Computed values

Crystal  Case  Method  Remark  Result
α-cristobalite SiO2(101) with 4.9 single silanols per nm²  band of the antisymmetric Si-H stretch of SiH2 bonded to I and O (one mode per cell) at the reacting site before the step O-SiH2I* + H2O → O-SiH2(OH)* + HI (earlier: SiH2I2 binds at O-H and loses I as HI), 1.6 nm² cell  rev-vdW-DF2  such values missed their lab check in r2SCAN+rVV10  wave number (harmonic) 2209 1/cm
Si(100)-p(2×2) (clean, buckled dimers)  band of the antisymmetric C-H stretch of CH3 bonded to N (the higher in wavenumber of 2 such; 2 modes per cell) at the reacting site after the step SiMe3(NMe2) → SiMe3* + NMe2*, 1.2 nm² surface cell  r²SCAN+rVV10  the product may have lower forms  harmonic band position averaged over modes with intensities as weights 3082 1/cm; anharmonic wavenumber ν̃_anh (Morse approximation) 2953 1/cm; ω_harm (D in place of H) 2280 1/cm
β-Si₃N₄(0001) with NH₂ and NH coverages of 6.0 and 6.0 nm⁻²  band of the rock of NH2 bonded to Si (5 modes per cell) at the reacting site before the step N-H* + Hf(NEtMe)4 → N-Hf(NEtMe)3* + HNEtMe, 1.5 nm² surface cell  DFT-PBEsol  such values missed their lab check in r2SCAN+rVV10  harmonic band position averaged over modes with intensities as weights 866 1/cm